| Crystal | Symmetry | Case | Method | Volume [Å³ per atom] |
|---|---|---|---|---|
| HfZrNbN2 | R3m | - | MS0 | 13.4 |
| CuHg2GaTe3S | Cm | +3.6% biaxial strain in the (001) plane | DFT (PBEsol) | 28.6 |
| MoPd4 | I4/m | +3% biaxial strain in the (001) plane | DFT-LDA | 14.5 |
| MgBeZn2Te4 | R3m | - | hybrid DFT (HSE06) | 28.4 |
| NiO2F2 | P-1 | -2.4% uniaxial strain along [010] | rVV10 | 11.3 |
| ZnMoN2 | P6_3/mmc | -0.75% biaxial strain in the (10-10) plane | hybrid DFT (HSE06) | 9.6 |
| CaY2TiO6 | R3 | - | MACE-MPA-0 (machine-learned potential) | 13.6 |
| IrPtCu2 | P4mm | - | DFT-LDA | 12.7 |